DFT results

At the r2SCAN level, ReVTa$_{2}$ (P4/mmm, no. 123) shows an atomic volume of 16.0 Å³/atom.
At the r2SCAN+rVV10 level, cubic PbRbCl$_{3}$ shows a total magnetic moment per atom of 0.00 Bohr magnetons per atom.
At the r2SCAN+U level, Cr$_{2}$KF$_{6}$ (P4mm, no. 99) shows a maximum atomic magnetic moment μ$_{max}$ of 2.96 μ_B, a magnetic polarization J of 0.64 T, a magnitude of the spin polarization at the Fermi level of 100 % and a ferromagnetic stabilization energy relative to the lowest competing magnetic order of 8.8 meV per magnetic atom.
At the HSE06 level, Li$_{2}$GeF$_{6}$ (P4$_{2}$/mnm, no. 136) shows a calculated smallest direct gap of 8.81 eV, a D$_{calc}$ of 3.57 g/cm^3 and a signed distance to the hull of all other phases (positive above) of -54 meV/atom.